Computed values

- ScTi5Co6 in Immm: PBEsol volume per atom 13 A^3/atom
- LaYAgAl in P4mm: PBEsol volume per atom 25 A^3/atom